First-principles data

1. CdZn2Se3 (space group Cmc21): G0W0 from r2SCAN (with r2SCAN's spin-orbit coupling added) theoretical E_g^dir (G0W0+SOC) 2.27 eV, theoretical direct QP gap minus fundamental QP gap (G_0W_0, SOC included) 0.00 eV
2. Li₂MgGeO₄ (space group #20): r²SCAN r2SCAN electronic dielectric constant 2.72
3. (H₃O)₂NaAl₃F₁₂ (space group #166): G0W0 from r2SCAN theoretical E_g^dir (G0W0+SOC) 12.86 eV, theoretical direct QP gap minus fundamental QP gap (G_0W_0, SOC included) 0.04 eV
4. Mn₄FeCr₃F₂₀ (space group #2): r2SCAN+U maximum magnetic moment on an individual atom 4.16 μ_B, spontaneous magnetization 0.26 T, lowest energy among non-FM spin configurations, referenced to FM -22 meV per magnetic atom
5. LiAsF₆ (space group #148): r2SCAN+rVV10 G 25 GPa, tensile modulus 58 GPa
6. ThOs2Si2 (space group I4/mmm): r²SCAN formation energy -0.8 eV per atom
7. RbSc₂F₇ (space group #139): r2SCAN+rVV10 formation energy -4.0 eV per atom
8. CaReB₃ (space group #11): r²SCAN volume per atom 11 Å³/atom